Calculated properties

compound	symmetry	functional	result
YCuS$_{2}$	P2/m, #10	r2SCAN meta-GGA	square root of the per-axis mean-square displacement (MSD) of Y at 0 K 0.039 Å; square root of the per-axis mean-square displacement (MSD) of Cu at 0 K 0.053 Å; square root of the per-axis mean-square displacement (MSD) of S at 0 K 0.050 Å
Pt$_{7}$Cu	Fm$\bar{3}$m, #225	r2SCAN meta-GGA	square root of the per-axis mean-square displacement (MSD) of Pt at 0 K 0.029 Å; square root of the per-axis mean-square displacement (MSD) of Cu at 0 K 0.045 Å
Sr2SnO2Se2	C2/m	r2SCAN meta-GGA	square root of the per-axis mean-square displacement (MSD) of Sr at 0 K 0.042 Å; square root of the per-axis mean-square displacement (MSD) of Sn at 0 K 0.037 Å; square root of the per-axis mean-square displacement (MSD) of O at 0 K 0.058 Å; square root of the per-axis mean-square displacement (MSD) of Se at 0 K 0.045 Å
Pb$_{2}$TeO$_{5}$	C2/c, #15	r2SCAN meta-GGA	square root of the per-axis mean-square displacement (MSD) of Pb at 0 K 0.036 Å; square root of the per-axis mean-square displacement (MSD) of Te at 0 K 0.030 Å; square root of the per-axis mean-square displacement (MSD) of O at 0 K 0.061 Å